Computed values

With DFT-PBEsol, we obtain for copper as a solute on the (111) face of Rh in Fm3̄m, #225 (vicinal (332) face without reconstruction, 12.3 Å terraces separated by close-packed B ledges (triangular microfacets), one Cu solute per 8.0 Å of ledge, replacing an outermost-layer Rh atom at the centre of the terrace) a height above the unrelaxed terrace of -0.01 Å and a shortest Cu-Rh distance of 2.65 Å.